Within r2SCAN meta-GGA, Rb2CaZnF6 in Fm-3m, cubic is found to have a ΔH_f of -3.28 eV per atom. Within r2SCAN+U, CuZrF6 (copper(II) hexafluorozirconate) in I4/mmm, tetragonal is found to have a ΔH_f of -3.20 eV per atom. Within r2SCAN+U+rVV10, FeTeCl7 in P1, triclinic is found to have a ΔH_f of -0.85 eV per atom. Within r2SCAN meta-GGA, Li6Zr6HCl18 in P1, triclinic is found to have a ΔH_f of -1.95 eV per atom. Within r2SCAN+rVV10, C7H9ClO3 in P2_1, monoclinic is found to have a ΔH_f of -0.37 eV per atom. La3Mg3Pd2Pt in P-62m was studied in r2SCAN meta-GGA, where its ΔH_f equals -0.75 eV per atom. Within r2SCAN meta-GGA, Ag9In2Sn in P4/mmm, tetragonal is found to have a ΔH_f of -0.01 eV per atom. Rb2AuCdO in P2_1/m, monoclinic was studied in r2SCAN+rVV10, where its ΔH_f equals -0.72 eV per atom.